Computed values

We ran GGA-PBEsol on the hafnium titanium molybdenum boride HfTiMoB$_2$ (space group Amm2) and found that its logarithmic mean energy of the phonons that couple is 24.0 meV, its London penetration depth without defects is 43 nm, its coherence length without defects is 457 nm, its spread of the superconducting gap over the Fermi surface is 67 % and its product of λ and the phonons' mean square energy is 461 meV².